According to r2SCAN, W10Ga2C9 (space group P-6m2) has a V/N of 11 Å³ per atom. At the r2SCAN level, RbOsP₂O₈ (space group C2/m, no. 12) shows a ΔHf of -2.0 eV/atom. According to r2SCAN, interstitial H in LaPdGa (space group Pnma) has a H binding energy (one added atom) of 0.18 eV, a partial atomic volume of a single added H atom of 4.3 Å^3 and a change in total magnetic moment of the cell on adding one H atom of 0.00 μ_B. At the PBEsol level, the (110) surface of HfCu (space group P4/nmm) shows a specific surface energy of 1.9 J/m^2. At the r2SCAN level, Cu₃AsSe₂S₂ (1 0 1) (space group C2, no. 5) (remark: on (101), next to Cu and Se) shows a H₂ dissociation barrier starting from the gas-phase molecule at the r2SCAN level of 0.99 eV and a TS energy for H₂ bond scission calculated with the r2SCAN meta-GGA of 0.99 eV. According to r2SCAN, the (1 0 2) facet of manganese gallium boride (Mn₅GaB₂) (space group I4/mcm, no. 140) has a specific surface energy of 1.9 J/m^2. According to r2SCAN+rVV10, calcium tin oxide (Ca₂SnO₂) (space group P4/nmm, no. 129) has a ΔHf of -2.5 eV/atom. At the r2SCANh level, LiZn₅V₅O₂₁S (space group P1, no. 1) shows a ΔHf of -2.2 eV/atom. At the r2SCAN level, Ta₃Ti₆C₆Sb₂Cl₄ (space group C2/m, no. 12) shows a magnetization M of 0.0 μB/atom. According to r2SCAN, Al₅NaON₅H (space group C2/m, no. 12) has a magnetization M of 0.0 μB/atom. According to r2SCAN+rVV10, tribarium tungstate (space group Fm3̄m, no. 225) has a V/N of 17 Å³ per atom. According to r2SCAN, La₆AsS₅ (space group C2/m, no. 12) has a magnetization M of 0.0 μB/atom.